DFT results

With PET-MAD-S 1.6 (machine-learned potential), we obtain for ordered Ga₀.₅In₀.₅As₀.₅Sb₀.₅ (space group P3m1) (+0.75% biaxial strain in the (11-20) plane) a lowest optical phonon at the zone centre (negative if imaginary) of 26.83 cm⁻¹.
Calculations on Li2 S2 Sr1 (space group P3̄m1) with WC yield a volume of 20 Å³/atom.
Calculations on BaHfP2O8 (space group C2/m) with GW (G0W0 from HSE06) yield a calculated band gap of 8.1 eV.
With r2SCAN, we obtain for N3 Nb2 Ti1 (space group Cm) an electron-phonon coupling constant λ of 0.374 and an electrons' mean free path at 300 K of 3.835 nm.
With LDA, we obtain for ordered Hg₀.₂Zn₀.₈Te (space group I4̄m2) (+1.2% shear strain between [100] and [001]) a calculated band gap of 0.4 eV.
Calculations on La4 Lu2 O9 (space group P3̄m1) with r2SCAN yield a volume of 15 Å³/atom.
Calculations on Ba1 In2 La1 (space group P4/mmm) with r2SCAN yield a formation energy of -0.6 eV/atom.
With PBEsol, we obtain for Nb3 W5 (space group Pm) a lowest optical phonon at the zone centre (negative if imaginary) of 94.01 cm⁻¹, an electron-phonon coupling constant λ of 0.577 and an electrons' mean free path at 300 K of 3.232 nm.